BN (F-43m), vanadium (V, which isn't a vacancy) on B's site, charge -1, spin 3/2, about C3v symmetry, nucleus: V with 4 N at 1.85 to 1.86 Å, part of the defect and with the most spin by r2SCAN on HSE06 geometries (remark: transition-metal guests' couplings missed their lab check; the orbital term is left out, and may be large) → axial ⁵¹V hyperfine coupling b (A∥ = a + 2b) 14.5 MHz